First-principles data

| compound | system | functional | remark | result |
|---|---|---|---|---|
| the gas-phase reaction TiCl3(OEt) → TiHCl3 + MeCHO | - | CCSD(T)//PBE0-D3(BJ) | not checked against measurements | reaction enthalpy at 298 K 258.8 kJ/mol |
| gas-phase silylation reaction WCl5 + SiH4 → W(SiH3)Cl4 + HCl | - | r2SCAN-D4//ωB97X-D3(BJ) | not checked against measurements; strong spin-orbit coupling is left out | reaction enthalpy at 298 K 82.4 kJ/mol |
| gas-phase protolysis Pt(CH3)3Cp + CH3OH → Pt(CH3O)(CH3)2Cp + CH4 | - | PW6B95-D3(BJ)//ωB97X-D3(BJ) | the same calculation in ωB97M-V missed its lab check on transition metals' reaction enthalpies | reaction enthalpy at 298 K 19.9 kJ/mol |
| gas-phase reaction Zn(C2H5)(acac) → ZnH(acac) + C2H4 | acac: acetylacetonate | PBE0-D3(BJ) | the same calculation in ωB97M-V missed its lab check | reaction enthalpy at 298 K 110.9 kJ/mol; reaction entropy at 298 K and 1 bar 143 J/(mol K) |